## a-Al2O3, one Ne atom, at one supercell's bottleneck, ringed by 4 Al and 4 O atoms and centred 1.62 Å from the nearest atom of the empty host, with a closest Ne–O contact of 2.19 Å
r2SCAN on r2SCAN+rVV10 geometries results
remark: not checked against measurements; a learned potential made the glass; bonds of the glass change
barrier to permeation (highest point of the easiest path through the glass, relative to the free gas): 2.96 eV
barrier to diffusion (highest point of the easiest path through the glass, relative to the lowest site): 2.60 eV